[r2SCAN+rVV10] Sr2Sn in Pnma: ΔEQ(¹¹⁹Sn) = 0.16 mm/s
[DFT-r2SCAN] Mg6Pt in Cmcm, (110) surface: electron work function = 3.62 eV